| crystal | case | method | result |
|---|---|---|---|
| α-cristobalite SiO2(101) with 4.9 Q3 silanols (single Si-OH) per nm² | reaction Hf-O-H* + SiMe3(NMe2) → Hf-O-SiMe3* + HNMe2 (next cycle's ligand exchange; following O-H* + HfCl4 → O-HfCl3* + HCl and then O-HfCl3* + H2O → O-HfCl2(OH)* + HCl and then O-HfCl2(OH)* + H2O → O-HfCl(OH)2* + HCl and then O-HfCl(OH)2* + H2O → O-Hf(OH)3* + HCl; the grafted Hf is bonded to one O and one OH of the surface), 1.63 nm² supercell | r2SCAN+rVV10 | ZPE correction to the activation barrier, relative to the adsorbed state 0.08 eV; ΔZPE of the transition state relative to the separated reactants 0.08 eV; zero-point vibrational energy (ZPVE) correction to the adsorption energy of the reactant before it reacts 0.00 eV; ΔE_ZPE of the overall reaction, from separated reactants to separated products 0.09 eV |
| otherwise H-covered Si(001)-(2×1) with SB steps (rebonded) | reaction SiH3Cl(g) → SiH3* + Cl* (dissociative adsorption) at two neighbouring rebonded atoms at a step's foot (bare Si and bare Si), 4.73 nm² supercell | r2SCAN+rVV10 | ZPE correction to the activation barrier, relative to the adsorbed state -0.01 eV; ΔZPE of the transition state relative to the separated reactants 0.00 eV; zero-point vibrational energy (ZPVE) correction to the adsorption energy of the reactant before it reacts 0.01 eV; ZPE correction to the reaction energy, separated reactants → product 0.02 eV |